## Sr3CaCl4F4 (P4mm)
r2SCAN shifted to the HSE06 gap results
zero-frequency electronic refractive index: 1.68
clamped-ion dielectric permittivity ε(∞): 2.81
refractive index at 589 nm: 1.69
Δn(λ → ∞): 0.017
refractive-index anisotropy at 589 nm: 0.018
Abbe number Vd: 59

## Ca2CrWO6 (P-1)
r2SCAN+U shifted to the HSE06 gap results
zero-frequency electronic refractive index: 2.36
clamped-ion dielectric permittivity ε(∞): 5.58
refractive index at 589 nm: 2.17
Δn(λ → ∞): 0.085
refractive-index anisotropy at 589 nm: 0.431
direct absorption edge (α = 1 μm⁻¹): 1.41 eV

## TlHgIrF6 (P-31c)
r2SCAN shifted to the HSE06 gap with spin–orbit coupling results
zero-frequency electronic refractive index: 1.91
clamped-ion dielectric permittivity ε(∞): 3.66
refractive index at 589 nm: 2.56
Δn(λ → ∞): 0.301
refractive-index anisotropy at 589 nm: 1.076
direct absorption edge (α = 1 μm⁻¹): 2.22 eV

## ScIrF6 (R-3)
r2SCAN shifted to the HSE06 gap results
zero-frequency electronic refractive index: 1.63
clamped-ion dielectric permittivity ε(∞): 2.65
refractive index at 589 nm: 1.65
Δn(λ → ∞): 0.022
refractive-index anisotropy at 589 nm: 0.025
Abbe number Vd: 45

## C12H13Cl3N4O (P-1)
r2SCAN+rVV10 shifted to the HSE06 gap results
zero-frequency electronic refractive index: 1.84
clamped-ion dielectric permittivity ε(∞): 3.40
refractive index at 589 nm: 1.97
Δn(λ → ∞): 0.538
refractive-index anisotropy at 589 nm: 0.768
direct absorption edge (α = 1 μm⁻¹): 2.81 eV

## C32H30N2O8 (P1)
r2SCAN+rVV10 shifted to the HSE06 gap results
zero-frequency electronic refractive index: 1.75
clamped-ion dielectric permittivity ε(∞): 3.06
refractive index at 589 nm: 1.80
Δn(λ → ∞): 0.214
refractive-index anisotropy at 589 nm: 0.257
Abbe number Vd: 17

## Sr3BiRhO6 (R-3c)
r2SCAN shifted to the HSE06 gap results
zero-frequency electronic refractive index: 2.26
clamped-ion dielectric permittivity ε(∞): 5.13
refractive index at 589 nm: 2.38
Δn(λ → ∞): 0.220
refractive-index anisotropy at 589 nm: 0.263
Abbe number Vd: 13

## Li6FeF8 (Immm)
r2SCAN+U shifted to the HSE06 gap results
zero-frequency electronic refractive index: 1.43
clamped-ion dielectric permittivity ε(∞): 2.04
refractive index at 589 nm: 1.43
Abbe number Vd: 96
direct absorption edge (α = 1 μm⁻¹): 7.14 eV
calculated absorption onset energy minus bandgap: 2.95 eV

## Bi3OBr7 (P3m1)
r2SCAN+rVV10 shifted to the HSE06 gap results
zero-frequency electronic refractive index: 2.31
clamped-ion dielectric permittivity ε(∞): 5.35
refractive index at 589 nm: 2.47
Δn(λ → ∞): 0.082
refractive-index anisotropy at 589 nm: 0.103
Abbe number Vd: 11

## Zn3Mn2Ta6O20 (P1)
r2SCAN+U shifted to the HSE06 gap results
zero-frequency electronic refractive index: 2.12
clamped-ion dielectric permittivity ε(∞): 4.48
refractive index at 589 nm: 2.18
Δn(λ → ∞): 0.095
refractive-index anisotropy at 589 nm: 0.101
Abbe number Vd: 25

## C18H8F2S2 (P21/c)
r2SCAN+rVV10 shifted to the HSE06 gap results
zero-frequency electronic refractive index: 2.03
clamped-ion dielectric permittivity ε(∞): 4.13
refractive index at 589 nm: 2.16
Δn(λ → ∞): 0.466
refractive-index anisotropy at 589 nm: 0.578
Abbe number Vd: 9.3

## HgPSeS2 (P-1)
r2SCAN+rVV10 shifted to the HSE06 gap results
zero-frequency electronic refractive index: 2.61
clamped-ion dielectric permittivity ε(∞): 6.83
refractive index at 589 nm: 2.83
Δn(λ → ∞): 0.445
refractive-index anisotropy at 589 nm: 0.536
direct absorption edge (α = 1 μm⁻¹): 2.72 eV